Computed values

near-interface V_Al in a pseudomorphic Al₀.₂₅Ga₀.₇₅N/GaN(0001) heterostructure, d = 6.1 Å into Al₀.₂₅Ga₀.₇₅N from interface 2, (0001̄) N-face of GaN abutting Al₀.₂₅Ga₀.₇₅N, NN: 4 N | TASK (remark: one site in one model; the same calculation in HSE06 missed its lab check) | effective correlation energy U (charge -1): 0.40 eV | effective correlation energy U (charge -2): 0.35 eV
an Al vacancy near the interface of Al2O3 on Al0.25Ga0.75N(0001), 0.8 Å into the Al0.25Ga0.75N from interface 1, the Ga face, (0001), of Al0.25Ga0.75N against Al2O3, at a site bonded to 3 N + 1 O | HSE06 (remark: one site in one model; this method missed its lab check) | effective correlation energy U (charge -2): 0.52 eV
interstitial O near the interface of amorphous HfO2 on amorphous In2O3, 3.4 Å into the amorphous HfO2 from interface 2, bonded to 3 Hf + 1 O at charge 0, bonded to 3 Hf at charge -2 | HSE06 (remark: one site in one model; its depth differs with its charge; this method missed its lab check) | effective correlation energy U (charge -1): -0.67 eV
V_O near the HfO₂/GaAs(110) interface, a-HfO₂ region, 2.0 Å from interface 1 (top face of GaAs(110) facing HfO₂), 3-fold coordinated to Hf | HISS (remark: one site in one model; a lower structure may be missing; the same calculation in HSE06 missed its lab check) | effective correlation energy U (charge +1): 0.31 eV
amorphous gallium zinc oxide (Ga:Zn = 1:1 in atomic ratio) with interstitial oxygen, site that relaxes to a peroxide ion in charge state 0, with one O bonded to two Ga at 1.92 and 1.93 Å and the second O to two Zn at 2.04 and 2.13 Å | HISS (remark: a learned potential made the glass; not checked against measurements, and a related check on crystals missed; a single hole may be bound too weakly; one site in one model; may include the glass's own relaxation; includes a lasting rearrangement of the glass; a lower form of another sort isn't counted) | effective correlation energy U: -1.37 eV
As vacancy near the interface of Al₂O₃ on As-terminated In₀.₅Ga₀.₅As(001), 1.1 Å into the In0.5Ga0.5As from interface 1, the upper As-terminated (001) face of In0.5Ga0.5As against Al2O3, at a site bonded to 1 Al + 1 Ga + 1 In | HSE06 (remark: one site in one model; not converged with the cell's size; this method missed its lab check) | effective correlation energy U (charge +2): -0.75 eV
gallium vacancy near the interface of SiO₂ with the two polar faces of Al₀.₂₅Ga₀.₇₅N, 3.9 Å into Al₀.₂₅Ga₀.₇₅N from interface 2, N-polarity (0001̄) face of Al₀.₂₅Ga₀.₇₅N touching SiO₂, 4 bonds to N | r²SCAN (remark: one site in one model; the defect moves or rebonds away from this site; not converged with the cell's size; a broken-symmetry spin state; the same calculation in HSE06 missed its lab check) | effective correlation energy U (charge +2): 0.44 eV
an interstitial O2 molecule in amorphous In-Ga-Zn oxide (In:Ga:Zn = 2:1:1), at a site beside a void where it rests at charge 0 as a triplet O2 molecule, with O bonded to In at 2.56 Å, and O bonded to no metal | HISS (remark: a learned potential made the glass; not checked against measurements, and a related check on crystals missed; one site in one model) | effective correlation energy U: 0.44 eV
interstitial H near the pseudomorphic Al₀.₅Ga₀.₅N/GaN(0001) interface, 2.7 Å into GaN, measured from its Ga-face (0001) junction with Al₀.₅Ga₀.₅N (interface 1), N coordination 1 at defect charge +1, Ga coordination 3 at defect charge -1 | HISS (remark: one site in one model; its depth differs with its charge; the same calculation in HSE06 missed its lab check) | effective correlation energy U (charge 0): -1.88 eV
Ga vacancy near the interface of a HfO₂ layer on a GaN(0001) substrate, 6.1 Å into the GaN from interface 1 (Ga-face (0001) GaN against HfO₂), site bonded to 4 N | HISS (remark: one site in one model; not converged with the cell's size; the same calculation in HSE06 missed its lab check) | effective correlation energy U (charge -2): -0.04 eV
V_O near the a-SiO₂/1L-MoS₂ interface, d = 3.2 Å from interface 2 into a-SiO₂, local coordination 2 × Si | r²SCAN+rVV10 (remark: one site in one model; not converged with the cell's size; the same calculation in HSE06 missed its lab check) | effective correlation energy U (charge +1): -0.62 eV
interstitial hydrogen near the interface between amorphous Al₂O₃ and the underlying amorphous SiO₂, within amorphous Al₂O₃, 1.5 Å off interface 1, attached to 1 O in charge state q = +1, to 2 Al in charge state q = -1 | HISS (remark: one site in one model; the H stays a proton, with its electrons on the stack's own atoms; its depth differs with its charge; the same calculation in HSE06 missed its lab check) | effective correlation energy U (charge 0): -3.38 eV
V_Ge near the pseudomorphic Ge/Si(001) interface, 3.6 Å into Ge from interface 1, 4-fold Ge-coordinated site | HISS (remark: one site in one model; the same calculation in HSE06 missed its lab check) | effective correlation energy U (charge -1): 0.27 eV
a Si vacancy near the interface of nitrided SiO2 on Si0.75Ge0.25(110) strained to Si, 2.7 Å into the Si0.75Ge0.25 from interface 1, at a site bonded to 2 Ge + 2 Si | TASK (remark: one site in one model; a nearby site is lower; a lower state of another sort isn't counted; the defect moves or rebonds away from this site; includes a wider rearrangement of the stack; its rebonding leaves an atom further out short of a bond; not converged with the cell's size; the same calculation in HSE06 missed its lab check) | effective correlation energy U (charge +1): 0.40 eV | effective correlation energy U (charge 0): 0.78 eV
interstitial oxygen near the interface between amorphous ZrO₂ and the underlying amorphous SiO₂, distance to interface 1 = 0.6 Å, in a-ZrO₂, CN(O) = 2 at q = +2, CN(Si) = 2 and CN(Zr) = 1 at q = -2 | HSE06 (remark: one site in one model; includes a wider rearrangement of the stack; the defect moves or rebonds away from this site; not converged with the cell's size; its depth differs with its charge; this method missed its lab check) | effective correlation energy U (charge 0): 0.73 eV
amorphous indium gallium zinc oxide (In:Ga:Zn = 3:2:1 in atomic ratio) with interstitial oxygen, site hosting a peroxide (O–O) dimer at q = 0, O neighbours In at 2.11, 2.34, 2.56 Å and O neighbours In at 2.17, 2.26, 2.31 Å | HSE06 (remark: a learned potential made the glass; not checked against measurements, and a related check on crystals missed; a single hole may be bound too weakly; one site in one model; a lower form exists; includes a lasting rearrangement of the glass) | effective correlation energy U: -0.46 eV
hafnium on the silicon site near the HfO₂/silicon(001) interface, 1.3 Å into the Si from interface 2, the lower (001) face of Si against HfO2, at a site bonded to 4 Si | HSE06 (remark: one site in one model; includes a wider rearrangement of the stack; not converged with the cell's size; its depth differs with its charge) | effective correlation energy U (charge +1): -1.09 eV
near-interface In_Si in an a-SiO₂/a-InGaZnO₄ stack, d = 1.4 Å from interface 1 into a-SiO₂, local coordination 4 × O | HISS (remark: one site in one model; the same calculation in HSE06 missed its lab check) | effective correlation energy U (charge 0): 0.28 eV
an As vacancy near the interface of Al2O3 on As-terminated GaAs(001), 6.5 Å into the GaAs from interface 1, the upper As-terminated (001) face of GaAs against Al2O3, at a site bonded to 4 Ga | r²SCAN (remark: one site in one model; not converged with the cell's size; the same calculation in HSE06 missed its lab check) | effective correlation energy U (charge 0): -0.08 eV
germanium vacancy (V_Ge) in the vicinity of the Ge(001)-Al₂O₃ interface, 7.6 Å into the germanium beneath its Al₂O₃-covered top (001) surface (interface 1), position bonded to 4 Ge | TASK (remark: one site in one model; includes a wider rearrangement of the stack; a nearby site is lower; a lower state of another sort isn't counted; not converged with the cell's size; the same calculation in HSE06 missed its lab check) | effective correlation energy U (charge -3): 0.32 eV
interstitial H near the interface of amorphous Al2O3 on monolayer MoS2, 0.4 Å into the monolayer MoS2 from interface 2, bonded to 1 S at charge +1, bonded to 1 S at charge -1 | HSE06+D3(BJ) (remark: one site in one model; this method missed its lab check) | effective correlation energy U (charge 0): 0.19 eV
interstitial H near the interface of pseudomorphic Al0.25Ga0.75As on GaAs(001), 2.8 Å into the Al0.25Ga0.75As from interface 1, bonded to 1 As + 1 Ga at charge +1, bonded to 1 Al at charge -1 | TASK (remark: one site in one model; its depth differs with its charge; the same calculation in HSE06 missed its lab check) | effective correlation energy U (charge 0): -1.14 eV
substitutional In on the P site near the In-terminated InP(001) surface covered with Al₂O₃, 4.7 Å into the InP from interface 2, the lower cation-terminated (001) face of InP against Al2O3, at a site bonded to 4 In | r²SCAN (remark: one site in one model; includes a wider rearrangement of the stack; not converged with the cell's size; the same calculation in HSE06 missed its lab check) | effective correlation energy U (charge +3): 0.17 eV | effective correlation energy U (charge +2): -0.02 eV
missing O atom near the interface of noncrystalline SiO₂ with the β-Ga₂O₃(2̄01) surface, d = 1.3 Å from interface 2 into a-SiO₂, local coordination 2 × Si | HSE06 (remark: one site in one model; this method missed its lab check) | effective correlation energy U (charge +1): -0.93 eV
V_Si near the interface of HfO₂-capped SiO₂ on Si(110), 2.8 Å into the silicon beneath its SiO₂-covered top (110) surface (interface 1), position bonded to 4 Si | TASK (remark: one site in one model; includes a wider rearrangement of the stack; not converged with the cell's size; the same calculation in HSE06 missed its lab check) | effective correlation energy U (charge +1): -0.64 eV
Si on Ga's site near the interface of SiO2 on the polar faces of GaN, 3.3 Å into the GaN from interface 1, the Ga face, (0001), of GaN against SiO2, at a site bonded to 4 N | HISS (remark: one site in one model; the same calculation in HSE06 missed its lab check) | effective correlation energy U (charge 0): 0.75 eV
Al on In's site near the interface of amorphous Al2O3 on amorphous In3GaZn2O8, 2.3 Å into the amorphous In3GaZn2O8 from interface 1, at a site bonded to 5 O | HSE06 (remark: one site in one model; involves a charge at which the stack's own anions bond to each other; this method missed its lab check) | effective correlation energy U (charge +1): -0.27 eV
amorphous indium gallium zinc oxide (In:Ga:Zn = 3:1:1 in atomic ratio) with interstitial oxygen, at a site where it rests at charge 0 as a peroxide ion, with O bonded to Zn at 2.00 Å, In at 2.19 Å, In at 2.21 Å, and O bonded to In at 2.33 Å, In at 2.42 Å, Zn at 2.50 Å, In at 2.55 Å | r²SCAN (remark: a learned potential made the glass; not checked against measurements, and a related check on crystals missed; a single hole may be bound too weakly; one site in one model; includes a lasting rearrangement of the glass) | effective correlation energy U: -0.01 eV
near-interface N_O in an a-HfO₂/a-InGaZn₄O₇ stack, mixed Hf/In/Zn coordination (1/1/2), 0.8 Å inside a-InGaZn₄O₇ from interface 2 | HISS (remark: one site in one model; includes a wider rearrangement of the stack; not converged with the cell's size; the same calculation in HSE06 missed its lab check) | effective correlation energy U (charge +4): 1.60 eV | effective correlation energy U (charge +3): -0.78 eV | effective correlation energy U (charge +2): 0.59 eV | effective correlation energy U (charge +1): -0.14 eV
O-vacancy defect near the interface between GeO₂ and Ge(110), d = 5.2 Å from interface 1 into a-GeO₂, local coordination 2 × Ge | r²SCAN (remark: one site in one model; the same calculation in HSE06 missed its lab check) | effective correlation energy U (charge +1): -1.28 eV
near-interface Si vacancy in SiO₂/Si₀.₅Ge₀.₅(001) with the Si₀.₅Ge₀.₅ strained to match Si, 0.9 Å into the Si0.5Ge0.5 from interface 1, at a site bonded to 1 Ge + 2 O + 1 Si | HSE06 (remark: one site in one model; the defect moves or rebonds away from this site; not converged with the cell's size; this method missed its lab check) | effective correlation energy U (charge -1): 1.18 eV
interstitial oxygen near the interface between amorphous HfO₂ and the underlying amorphous InGa₃Zn₂O₈, 0.3 Å from interface 1 on the a-InGa₃Zn₂O₈ side, q = +1: 1 O + 2 Zn neighbours, q = -2: 2 Hf + 2 Zn neighbours | HSE06 (remark: one site in one model; includes a wider rearrangement of the stack; this method missed its lab check) | effective correlation energy U (charge -1): -0.81 eV